According to PBEsol, MgCN2 in P6_3/mmc, No. 194 (+0.75% [1-100]/[11-20] shear strain) (remark: doubtful) has a c-axis phonon thermal conductivity κ_ph at room temperature of 17.68 W/m·K.

According to PBEsol, Heusler ScCo2Sn (under 5 GPa) (remark: without LO-TO splitting) has a top zone-centre optical mode of 279 cm^-1.